With PBEsol+DMFT, we obtain for a (101) film of TaAu (about 12 Å thick ({111} on the underlying cubic axes), with V for the outermost Ta) a largest persistent d-electron local moment in the paramagnet of 2.804 μ_B and an instantaneous d-shell moment (maximum over sites) of 3.137 μ_B. Calculations on gold substituting for ruthenium (Au_Ru) in tetragonal Ti3MoRu2 (space group P4/mmm) (1 in 8) with DFT-PBEsol yield an electronic DOS in a window of about ±0.4 eV centered on the Fermi energy of 0.670 states/eV per atom. Calculations on ThSe2Cl2 (space group C2/m) with PET-MAD-S 1.6+D3(BJ) (machine-learned potential) yield an E_form of -1.9 eV atom⁻¹. Calculations on the (10-10) surface of SrCu2Sn (space group P63/mmc) (7.6 Å film) with rev-vdW-DF2 yield a surface energy σ of 1.0 J/m2. With hybrid DFT (HSE06), we obtain for the (110) surface of ScPd5Zn4 (space group P4/mmm) (9.0 Å film) a workfunction of 4.3 eV. With hybrid DFT (HSE06), we obtain for a substitutional niobium dopant (Nb_Pd) in face-centered cubic Pd (1 in 27) an electronic DOS in a window of about ±0.4 eV centered on the Fermi energy of 1.094 states/eV per atom. With DFT-PBEsol, we obtain for a (10-10)-oriented surface of hexagonal Sc8Te (space group P-62m) (7.2 Å film) an electronic DOS in a window of about ±0.2 eV centered on the Fermi energy of 1.673 states/eV per atom. Calculations on a (10-10)-oriented surface of hexagonal Mg2Tl (space group P-62m) (21.1 Å film) with DFT (r2SCAN) yield a mean NN distance of 2.972 Å, a distance between the top and bottom atomic planes of the slab of 19.21 Å and a shortest interatomic distance of 2.921 Å. Calculations on a neutral chlorine-on-sulfur antisite (Cl_S) in monoclinic Hg3ZrS2Cl6 (space group P2_1/c) (48-atom cell) with DFT (r2SCAN) yield a cell spin magnetic moment of 1.002 μ_B and a maximum local spin moment of 0.334 μ_B. With DFT-PBEsol, we obtain for a (010)-oriented surface of monoclinic Ti5TaN6 (space group C2/m) (13.5 Å film) an electronic DOS in a window of about ±0.2 eV centered on the Fermi energy of 0.425 states/eV per atom. Calculations on the (101) surface of BaAl2Te4 (space group P4/nbm) (5.2 Å film) with WC yield a computed direct band gap of 2.166 eV. With DFT-PBEsol, we obtain for neutral interstitial lithium (Li_i) in orthorhombic K2LiSb (space group Cmcm) (32-atom cell) a computed widest band gap in the vicinity of the Fermi level of 0.761 eV and a computed HOMO-LUMO energy gap ΔE_HL of 0.000 eV. Calculations on hafnium substituting for silver (Hf_Ag) in orthorhombic Ag2O3 (space group Fdd2) (1 in 12) with hybrid DFT (HSE06) yield a computed widest band gap in the vicinity of the Fermi level of 1.639 eV and a computed HOMO-LUMO energy gap ΔE_HL of 0.000 eV. With DFT (r2SCAN), we obtain for an isolated sheet of monoclinic ZrV2Te6 (space group C2/m) (2 layers) a workfunction of 5.3 eV. Calculations on neutral interstitial carbon (C_i) in hexagonal Nb4AuZnC2 (space group P-6m2) (32-atom cell, from the pure elements) with DFT-PBEsol yield a formation enthalpy of 1.1 eV. With DFT (r2SCAN), we obtain for an isolated sheet of orthorhombic Pd2S3 (space group Pmmn) (1 layer) an E_vac − E_VBM of 5.2 eV. With vdW-DF-cx, we obtain for a (100)-oriented surface of monoclinic La4Pd2Ag5 (space group P2/m) (14.8 Å film) an electronic DOS in a window of about ±0.2 eV centered on the Fermi energy of 0.795 states/eV per atom. Calculations on nickel substituting for iridium (Ni_Ir) in cubic NaPbIrH6 (space group F-43m) (1 in 4) with DFT (LDA) (remark: doubtful) yield a cell spin magnetic moment of 0.407 μ_B and a maximum local spin moment of 0.119 μ_B. Calculations on a (101)-oriented surface of tetragonal Rb2NiBr4Cl2 (space group I4/mmm) (17.3 Å film) with MACE-MPA-0 (machine-learned potential) yield a surface energy σ of 0.1 J/m2. Calculations on Zn substituting for Pt in PtGe2 (space group Pnnm) (1 in 8) with DFT-PBEsol yield a lattice parameter along the a axis of 5.788 Å, a lattice constant b of 6.223 Å, a c-axis lattice parameter of 2.915 Å, an average of the 6 shortest interatomic distances from the doping site of 2.570 Å and a change in average atomic volume of 0.256 %. With DFT-PBEsol, we obtain for the (110) surface of pyrite-type PbO2 (space group Pa-3) (5.7 Å film) an E_vac − E_VBM of 6.6 eV. With DFT-PBEsol, we obtain for monoclinic HfVSnS6 (space group Cm) a maximum local spin moment of 1.217 μ_B. Calculations on In3Al5N8 (space group Cm) with hybrid DFT (HSE06) yield a computed widest band gap in the vicinity of the Fermi level of 2.860 eV and a computed HOMO-LUMO energy gap ΔE_HL of 2.860 eV. With DFT (r2SCAN), we obtain for orthorhombic CrMoFe (space group Cmmm) (remark: doubtful) an electronic DOS in a window of about ±0.4 eV centered on the Fermi energy of 0.639 states/eV per atom, an electron spin polarization in an energy window around E_F of 13.10 % and a maximum local spin moment of 2.877 μ_B.